compound; space group; system; functional; relative coherence contribution to the lattice thermal conductivity at 300 K (BTE, machine-learned potential) [%]; 4ph share of the total scattering rate of heat-carrying phonons at 300 K (phonon BTE with an ML potential) [%]; phonon mean free path at which the normalized cumulative κ_L reaches 0.5 (BTE with an MLFF, T = 300 K) [nm]
Mg₂AlTaO₆; R3; temperature: 300; Boltzmann equation in PET-MAD, on a structure that the potential relaxed and DFT didn't; 4; 3; 45.1